First-principles data

According to DFT (PBE), Ta5WC6(0 1 0) surface (#65) (film 6.7 angstroms in thickness) has a surface energy σ of 1.51 J/m2.
At the DFT (PBEsol) level, a neutral Si-on-Ta antisite (site 2 of 2) in Ta3NbSi4C8 (#119) (32-site supercell) shows an electronic density of states near the Fermi level (within about 0.4 eV) of 0.475 states/eV per atom.